Computed values

InGaSe2 (P-3m1), sheet, 2 layers by PBE+D3(BJ) → average distance from each atom to its closest neighbor 2.572 angstrom, thickness between the outermost atoms 13.38 angstrom, mean spacing of neighbouring layers 8.137 angstrom
CoCu (P-6m2), (11-20) surface, 6.2 Å film by DFT-PBE → average distance from each atom to its closest neighbor 2.401 angstrom, extent of the slab's atomic coordinates along the surface normal 5.010 angstrom, closest atom–atom distance 2.318 angstrom
Co2NiSi6 (Immm), (1 0 0) surface, t_film = 3.8 Å by DFT-PBE → average distance from each atom to its closest neighbor 2.303 angstrom, extent of the slab's atomic coordinates along the surface normal 2.130 angstrom, closest atom–atom distance 2.294 angstrom
CoCuAl (P3m1), (11-20) surface, t_film = 6.7 Å by DFT-PBE → average distance from each atom to its closest neighbor 2.428 angstrom, extent of the slab's atomic coordinates along the surface normal 5.691 angstrom, closest atom–atom distance 2.317 angstrom
C1b MnPtSb, (1 1 0) surface, t_film = 6.5 Å by DFT-PBEsol → average distance from each atom to its closest neighbor 2.603 angstrom, extent of the slab's atomic coordinates along the surface normal 4.703 angstrom, closest atom–atom distance 2.519 angstrom
CaInAl2As (P3m1), (11-20) surface, t_film = 8.8 Å by DFT-PBE → average distance from each atom to its closest neighbor 2.731 angstrom, extent of the slab's atomic coordinates along the surface normal 6.843 angstrom, closest atom–atom distance 2.582 angstrom
Ba2OS (P3m1), (11-20) surface, t_film = 4.6 Å by DFT-PBE → average distance from each atom to its closest neighbor 2.577 angstrom, extent of the slab's atomic coordinates along the surface normal 2.653 angstrom, closest atom–atom distance 2.429 angstrom
Y2ScInN4 (R-3m), (11-20) surface, 6.8 Å film by DFT-PBE → average distance from each atom to its closest neighbor 2.157 angstrom, extent of the slab's atomic coordinates along the surface normal 5.115 angstrom, closest atom–atom distance 2.062 angstrom
PtNiSi2 (Pmn2_1), (0 1 0) surface, t_film = 10.8 Å by DFT-PBE → average distance from each atom to its closest neighbor 2.349 angstrom, extent of the slab's atomic coordinates along the surface normal 9.730 angstrom, closest atom–atom distance 2.299 angstrom
Ge2SSe (Pmc2_1), atomically thin sheet, 4 monolayers by rVV10 → average distance from each atom to its closest neighbor 2.515 angstrom, thickness between the outermost atoms 19.14 angstrom, mean spacing of neighbouring layers 5.500 angstrom
InGaAsSb (P3m1), (11-20) surface, t_film = 6.5 Å by DFT-PBEsol → average distance from each atom to its closest neighbor 2.536 angstrom, extent of the slab's atomic coordinates along the surface normal 4.832 angstrom, closest atom–atom distance 2.412 angstrom
lanthanum orthoborate, film, in (010) orientation,, approximately 8 Å thick, with Se on the outermost O sites by DFT-PBEsol → average distance from each atom to its closest neighbor 1.650 angstrom, thickness between the outermost atoms 8.586 angstrom, minimum distance d_min from a substitution site to any atom in the rest of the slab 1.967 angstrom
MnS2 (Pa-3), (001) surface, 11.0 Å film by DFT-PBE → average distance from each atom to its closest neighbor 2.250 angstrom, extent of the slab's atomic coordinates along the surface normal 9.994 angstrom, closest atom–atom distance 2.230 angstrom
In2TeS, atomically thin sheet by DFT-PBE → average distance from each atom to its closest neighbor 2.635 angstrom, thickness between the outermost atoms 3.943 angstrom, unit cell dimension a 5.967 angstrom, cell length b 8.269 angstrom, avg. distance from S to its 3 NNs 2.573 angstrom, avg. distance from Te to its 3 NNs 2.887 angstrom
CoNi2Si6 (P-3m1), (10-10) surface, t_film = 13.0 Å by DFT-PBEsol → average distance from each atom to its closest neighbor 2.280 angstrom, extent of the slab's atomic coordinates along the surface normal 11.93 angstrom, closest atom–atom distance 2.218 angstrom
CdZnSSe (R3m), (11-20) surface, t_film = 12.0 Å by DFT-PBEsol → average distance from each atom to its closest neighbor 2.391 angstrom, extent of the slab's atomic coordinates along the surface normal 11.00 angstrom, closest atom–atom distance 2.283 angstrom